First-principles data

Compound & Functional & Remark & Reaction energy with each species adsorbed separately [eV] \\
\hline
reaction of RuH* with H* forming Ru* and H$_2$* on Ru(0001) & RPBE//rev-vdW-DF2 & this method puts whole depositions too far uphill & 0.45 \\